Calculations on AuTi4AsN2 (P-6m2, No. 187) with MACE-MPA-0 (machine-learned potential) yield a G_Hill of 71.71 GPa, an E_VRH of 188.4 GPa, an elastic constant C11 of 269.9 GPa, an elastic constant C12 of 107.3 GPa, an elastic constant C13 of 128.0 GPa and an elastic constant C33 of 249.4 GPa.

Calculations on Zr2AuAg (Pmma) with PET-OMAD-S (machine-learned potential) yield a G_Hill of 51.39 GPa, an E_VRH of 135.1 GPa, a Voigt-Reuss-Hill Poisson ratio ν_VRH of 0.315, a longitudinal sound velocity v_l (polycrystalline) of 4.260 km s⁻¹, a transverse acoustic velocity v_T in polycrystalline form of 2.215 km s⁻¹ and a Debye temperature Θ_D from the average sound velocity of 275.1 K.

With SevenNet-l3i5 (machine-learned potential), we obtain for Pt2Co3Fe3 (Fmmm, No. 69) a G_Hill of 88.10 GPa, an E_VRH of 236.1 GPa, a Voigt-Reuss-Hill Poisson ratio ν_VRH of 0.340, a longitudinal sound velocity v_l (polycrystalline) of 5.442 km s⁻¹, a transverse acoustic velocity v_T in polycrystalline form of 2.679 km s⁻¹ and a Debye temperature Θ_D from the average sound velocity of 386.7 K.

Calculations on diphosphorus trisulfide (Pnma, No. 62) with PET-OMAD-S+D3(BJ) (machine-learned potential) yield a G_Hill of 21.01 GPa, an E_VRH of 51.11 GPa and a Voigt-Reuss-Hill Poisson ratio ν_VRH of 0.216.

Calculations on LaOH (R-3m, No. 166) with GAM yield a G_Hill of 41.48 GPa, an E_VRH of 106.0 GPa, an elastic constant C11 of 149.5 GPa, an elastic constant C12 of 59.37 GPa and an elastic constant C13 of 45.52 GPa.

With SevenNet-l3i5 (machine-learned potential), we obtain for cesium hexafluoroiridate(IV) (P-3m1, No. 164) a G_Hill of 4.53 GPa, an E_VRH of 12.47 GPa, an elastic constant C11 of 33.18 GPa, an elastic constant C12 of 15.15 GPa, an elastic constant C13 of 10.36 GPa and an elastic constant C33 of 19.58 GPa.

Calculations on InFeRuTa (F-43m, No. 216) with MACE-MPA-0 (machine-learned potential) yield a G_Hill of 96.73 GPa, an E_VRH of 252.0 GPa, an elastic constant C11 of 319.8 GPa, an elastic constant C12 of 159.1 GPa, an elastic constant C44 of 109.5 GPa and a Voigt-Reuss-Hill Poisson ratio ν_VRH of 0.302.

With PET-OMat-S (machine-learned potential), we obtain for ordered Hg0.25Zn0.75Se (P-4m2, No. 115) a G_Hill of 23.27 GPa, an E_VRH of 60.74 GPa, an elastic constant C11 of 87.74 GPa, an elastic constant C12 of 24.73 GPa, an elastic constant C13 of 42.67 GPa and an elastic constant C33 of 72.12 GPa.

With PET-MAD-S 1.6 (machine-learned potential), we obtain for ZnCa4S5 (R-3m, No. 166) a G_Hill of 21.83 GPa, an E_VRH of 58.93 GPa, an elastic constant C11 of 93.99 GPa, an elastic constant C12 of 60.78 GPa, an elastic constant C13 of 41.21 GPa and an elastic constant C33 of 115.3 GPa.

Calculations on Al2Co3W3 (R32, No. 155) with MACE-MPA-0 (machine-learned potential) yield a G_Hill of 27.57 GPa, an E_VRH of 79.56 GPa, an elastic constant C11 of 283.0 GPa, an elastic constant C12 of 229.0 GPa, an elastic constant C13 of 182.5 GPa and an elastic constant C33 of 340.4 GPa.

Calculations on Rh5Y2P2 (P4/mmm, No. 123) with PBEsol yield a G_Hill of 88.79 GPa, an E_VRH of 226.7 GPa, an elastic constant C11 of 278.6 GPa, an elastic constant C12 of 115.6 GPa, an elastic constant C13 of 120.8 GPa and an elastic constant C33 of 252.7 GPa.

With PBEsol, we obtain for CdPb4S2Se3 (R-3m, No. 166) (on the lattice of Pb4MgS2Se3) a G_Hill of 26.72 GPa, an E_VRH of 70.20 GPa, an elastic constant C11 of 95.82 GPa, an elastic constant C12 of 43.66 GPa and an elastic constant C13 of 49.83 GPa.

With PET-OMat-S (machine-learned potential), we obtain for PtCo7 (Fmm2, No. 42) a G_Hill of 93.15 GPa, an E_VRH of 235.3 GPa, a Voigt-Reuss-Hill Poisson ratio ν_VRH of 0.263, a longitudinal sound velocity v_l (polycrystalline) of 5.149 km s⁻¹, a transverse acoustic velocity v_T in polycrystalline form of 2.919 km s⁻¹ and a Debye temperature Θ_D from the average sound velocity of 427.7 K.

Calculations on Sn2LaNaO6 (P4/mmm, No. 123) with MACE-MPA-0 (machine-learned potential) yield a G_Hill of 75.06 GPa, an E_VRH of 193.6 GPa, an elastic constant C11 of 280.2 GPa, an elastic constant C12 of 75.97 GPa, an elastic constant C13 of 99.44 GPa and an elastic constant C33 of 270.2 GPa.

Calculations on Ta3W2Mo (Cmmm) with PET-MAD-S 1.6 (machine-learned potential) yield a G_Hill of 61.01 GPa, an E_VRH of 164.6 GPa, a Voigt-Reuss-Hill Poisson ratio ν_VRH of 0.349, a longitudinal sound velocity v_l (polycrystalline) of 3.986 km s⁻¹, a transverse acoustic velocity v_T in polycrystalline form of 1.921 km s⁻¹ and a Debye temperature Θ_D from the average sound velocity of 250.8 K.

Calculations on Ni3Co5Fe2 (P3m1, No. 156) with PET-OMat-S (machine-learned potential) yield a G_Hill of 71.19 GPa, an E_VRH of 184.7 GPa, an elastic constant C11 of 275.6 GPa, an elastic constant C12 of 133.0 GPa, an elastic constant C13 of 67.25 GPa and an elastic constant C33 of 283.1 GPa.